Calculated properties

Sc<sub>4</sub>CSe<sub>3</sub> in Cmmm, Y dopant on a Sc site (12-fold site), 1/16 substitution
functional: PBEsol
density of states within about 0.4 eV of the Fermi level: 0.353 states/eV per atom